a-InGaZnO4 (6.9 OH/nm²), reaction OH* + N2H4 → NHNH2* + H2O (surface group's replacement), 1.16 nm² supercell by transition-state theory on rev-vdW-DF2//r2SCAN+rVV10 (remark: not checked against measurements; a higher saddle may lie on the way; one patch of a glass that a learned potential made; the barrier may be largely the molecule's release from another site; the products lie above the transition state) => log10 k for the surface reaction of the adsorbed reactant (k in s⁻¹, 400 °C) 6.6